Calculated properties

Task: estimate the G0W0@ωB97X-D3(BJ)//ωB97X-D3(BJ) result for gaseous ScH(iPr)2 (name: hydridodiisopropylscandium) (remark: not checked against measurements).
Answer: binding energy of occupied level 13 (counted from the highest, with levels of like energy grouped) 24.6 eV and binding energy of occupied level 14 (counted from the highest, with levels of like energy grouped) 37.4 eV